First-principles data

When I in place of one W atom 3.1 Å below the Si-terminated tetragonal WSi2(112) surface is calculated with rev-vdW-DF2 (remark: metastable, as a structure with a displaced host atom lies over 1 eV lower), the height of I above the clean surface's top atoms is -2.37 Å, the displacement of I from the lattice site is 0.77 Å, the distance from I to the nearest Si is 2.70 Å, the distance from I to the nearest W is 2.78 Å, the Bader charge of I is -0.26 e and the largest displacement of a host atom is 0.85 Å.